Calculated properties

Crystal, System, Functional, Remark, Energy relative to bulk rutile (P42/mnm) [meV per cation], Bulk transformation energy from rutile (P42/mnm) to the polymorph from which the slab was cut [meV per cation]
I41/amd TiO2 (anatase) as a freestanding (001) slab 4 cation layers thick, adsorbate-free, HSE06 on r2SCAN+rVV10 geometries, not checked against measurements; these methods wrongly put other TiO2 phases below rutile, 396.2, -91.7